r²SCAN run on Ta2FeCoNi4 (No. 65) (remark: doubtful: the reference from which the result counts may be unsound) finished: energy of mixing from TaCoNi2 and TaFeNi2 in the I4/mmm structure = -5.523 meV/atom